Calculated properties

Q: What does r2SCAN meta-GGA give for a neutral vacancy on the Hg sublattice (V_Hg) in stannite Cu2HgSnS4 (in the mercury-rich limit)?
A: The formation energy is 0.97 eV.

Task: estimate the r2SCAN meta-GGA result for a neutral vacancy on the W sublattice (V_W) in intermetallic TiW (Amm2, orthorhombic) (Wyckoff position 2b (0.5, 0, 0.74), in the W-rich limit).
Answer: formation energy 3.12 eV

Task: estimate the r2SCAN meta-GGA result for a neutral vacancy on the Zr sublattice (V_Zr) in orthorhombic perovskite strontium zirconate (Pnma, orthorhombic) (in the zirconium-rich limit).
Answer: formation energy 16.13 eV

Q: What does r2SCAN meta-GGA give for a neutral vacancy on the Se sublattice (V_Se) in Sr2Fe3O3Se2 (Pbam, orthorhombic) (in the selenium-rich limit)?
A: The formation energy is 3.66 eV.

Task: estimate the r2SCAN meta-GGA result for a neutral vacancy on the S sublattice (V_S) in silver magnesium gallium sulfide AgMg2GaS4 (I-42m, tetragonal) (in the sulfur-rich limit).
Answer: formation energy 3.34 eV

Task: estimate the r2SCAN meta-GGA result for a neutral vacancy on the Y sublattice (V_Y) in yttrium cobalt boride YCo2B2 (I4/mmm, tetragonal) (in the yttrium-rich limit).
Answer: formation energy 4.53 eV

Q: What does r2SCAN meta-GGA give for a neutral Gd vacancy in GdInO3 (P63cm) (site 2a at 0 0 0, Gd-rich)?
A: The formation energy is 13.99 eV.

Q: What does r2SCAN meta-GGA give for a neutral Nd vacancy in NdCrS3 (Pnma) (Nd-rich)?
A: The formation energy is 6.94 eV.

Q: What does r2SCAN meta-GGA give for a neutral vacancy on the Pd sublattice (V_Pd) in intermetallic ScPd2Ag (P4/mmm, tetragonal) (in the palladium-rich limit)?
A: The formation energy is 2.11 eV.

Task: estimate the r2SCAN meta-GGA result for a neutral vacancy on the Ca sublattice (V_Ca) in calcium fluoride (Fm-3m, cubic) (in the calcium-rich limit).
Answer: formation energy 15.10 eV

Task: estimate the r²SCAN+rVV10 result for a neutral vacancy on the Te sublattice (V_Te) in magnesium zinc telluride Mg3ZnTe4 (P-43m, cubic) (in the tellurium-rich limit).
Answer: formation energy 3.75 eV

Q: What does r²SCAN+rVV10 give for a neutral Ag vacancy in Ag3CuIn4Te8 (P-4) (site 1a at 0 0 0, Ag-rich)?
A: The formation energy is 0.28 eV.

Task: estimate the r2SCAN meta-GGA result for a neutral vacancy on the Ba sublattice (V_Ba) in intermetallic Ba5Sn3 (I4/mcm, tetragonal) (4c position, (x, y, z) = (0, 0, 0), barium-rich environment).
Answer: formation energy 1.73 eV

Q: What does r2SCAN meta-GGA give for a neutral vacancy on the Sn sublattice (V_Sn) in inverse spinel zinc orthostannate (Imma, orthorhombic) (in the tin-rich limit)?
A: The formation energy is 9.89 eV.

Task: estimate the r2SCAN meta-GGA result for a neutral P vacancy in ZnTa2(P2O7)3 (P21/c) (site 4e at 0.18 0.6 0.34, P-rich).
Answer: formation energy 11.56 eV

Task: estimate the r2SCAN meta-GGA result for a neutral N vacancy in Mg4TiN4 (P-1) (site 2i at 0.34 0.32 0.53, N-rich).
Answer: formation energy 3.56 eV